{"formula": "LaNiAgSi₂", "sg": "P4/nmm", "case": "V_Ni×, supercell of 30 atoms", "xc": "PBEsol", "density of states within about 0.4 eV of the Fermi energy [states/eV per atom]": 0.418}
{"formula": "PtAuCuIn", "sg": "I-4m2", "case": "(100) face, thickness t = 8.0 Å", "xc": "r2SCAN", "specific surface energy [J/m2]": 1.26}
{"formula": "Ru₂PtNiAl₄", "sg": "P4mm", "case": "(110) face, thickness t = 10.6 Å", "xc": "MGGAC", "density of states within about 0.2 eV of the Fermi energy [states/eV per atom]": 0.434}
{"formula": "TaNiSi", "sg": "P-62m", "case": "V_Si× (next to 3 Ni and 6 Ta), 27-atom supercell, referenced to the pure elements", "xc": "PBEsol", "formation energy E_f [eV]": 3.09}
{"formula": "Fe₁₂CoNi₃", "sg": "Pm-3m", "xc": "r2SCAN", "E_form [eV/atom]": -0.07}
{"formula": "NbW₃Mo₂", "sg": "Imma", "case": "(110) face, thickness t = 6.1 Å", "xc": "PBEsol", "density of states within about 0.2 eV of the Fermi energy [states/eV per atom]": 1.089}
{"formula": "MnPdNiGa", "sg": "I-4m2", "case": "Si_Ga, 12.5% Si substitution", "xc": "r²SCAN+rVV10", "density of states within about 0.4 eV of the Fermi energy [states/eV per atom]": 0.381, "spin polarization near the Fermi level [%]": -2.61, "total spin moment per cell [μB]": 35.77, "maximum spin magnetic moment on a single atom [μB]": 3.920}
{"formula": "MgZn₂Se₂Te", "sg": "P2₁", "case": "Hᵢ×, supercell of 24 atoms", "xc": "r2SCAN", "remark": "doubtful: the moment doesn't fit the electron count, so bands are partly filled on this k-mesh", "total spin moment per cell [μB]": 0.556, "maximum spin magnetic moment on a single atom [μB]": 0.103}
{"formula": "CsRb₃Gd₄Se₈", "sg": "R-3m", "xc": "r2SCAN", "average electron effective mass [mₑ]": 0.52}
{"formula": "TaW2Al", "sg": "Immm", "xc": "PET-OMAD-S (machine-learned potential)", "mean atomic volume [Å^3/atom]": 15.9}
{"formula": "hcp Sn", "case": "(0001) face, thickness t = 21.3 Å", "xc": "r2SCAN", "slab thickness between the outermost nuclei [Å]": 18.75, "smallest interatomic separation [Å]": 3.219}
{"formula": "In₄P₂AsSb", "sg": "Amm2", "xc": "HISS", "theoretical maximum bandgap in the neighbourhood of the Fermi energy [eV]": 0.826, "theoretical energy separation between the highest filled and lowest empty states [eV]": 0.826}
{"formula": "MnZn₂N₃", "sg": "Cmc2₁", "case": "(100) face, thickness t = 9.4 Å", "xc": "PBEsol", "remark": "not the ground state", "specific surface energy [J/m2]": 1.11}
{"formula": "ZrPt₅Sb", "sg": "P4/mmm", "case": "Hf_Zr, sublattice concentration 1/4", "xc": "mBEEF", "density of states within about 0.4 eV of the Fermi energy [states/eV per atom]": 0.420}
{"formula": "TiS2", "sg": "P63mc", "case": "sheet, 5 layers", "xc": "HSE06+D3", "avg. NN distance rNN [Å]": 2.407, "out-of-plane distance between the outermost atoms [Å]": 26.82, "average layer-to-layer distance [Å]": 6.004}
{"formula": "defect chalcopyrite CdAl2S4", "sg": "I-4", "case": "Ge substituting for Al (site 2 of 2), 1 in 10", "xc": "SCAN", "total spin moment per cell [μB]": 1, "maximum spin magnetic moment on a single atom [μB]": 0.196}